According to PBE, an isolated sheet of TiSn<sub>2</sub>SSe<sub>5</sub> (space group Cm) (1-layer-thick film) has a density of states within about 0.2 eV of the Fermi energy of 0.233 states/eV per atom.
At the r2SCAN level, a neutral Ge-on-Pd antisite in PdNiGeSi (space group P21/m) (32-atom cell) shows a density of states within about 0.4 eV of the Fermi energy of 0.347 states/eV per atom.
At the PBEsol level, the (001) surface of TiSiGe (space group P2/c) (6.0 Å film) shows a surface energy per unit area of 1.9 J/m².
According to PBE, the Sb<sub>Sn</sub> defect in SnSi<sub>3</sub>Ge<sub>4</sub> (space group Amm2) ((001)-oriented, in-plane biaxial strain of -2%, 1 of 4 sites doped) has an a of 3.979 Å, a length of lattice vector b of 7.976 Å, a lattice constant c of 11.76 Å, an average distance from the dopant site to its 4 nearest neighbors of 2.629 Å and a ΔV<sub>atom</sub>/V<sub>atom</sub> of 0.420 %.
Measurements on CdIn2Se4 (β) find a smallest direct gap of 1.49 eV (300 K, absorption). At the HSE06@PBE level, CdIn<sub>2</sub>Se<sub>4</sub> (cadmium indium selenide) (space group I-42m) shows a calculated E<sub>g</sub>^dir of 1.453 eV.
According to SCAN, the (001) facet of GaAl<sub>2</sub> intermetallic (space group I4/mmm) (d<sub>slab</sub> = 17.6 Å) has a work function of 4.3 eV.
At the HSE06 level, BeZnS<sub>2</sub> (beryllium zinc sulfide) (space group P-4m2) shows a calculated band-gap energy of 4.2 eV.
According to HSE06@PBE, an isolated sheet of SnSSe (space group P3m1) (4L) (remark: doubtful) has a valence band maximum below the vacuum level of 6.7 eV.